We ran PBEsol on HSE06 geometries on Pd_Si in β-trisilicon tetranitride in P6_3/m, no. 176 (defect charge -3, electron spin 1/2, point symmetry ~C1) and found that its net spin on all the N atoms is 0.36 electrons, its net spin on all the Pd atoms is 0.56 electrons and its net spin on all the Si atoms is 0.07 electrons.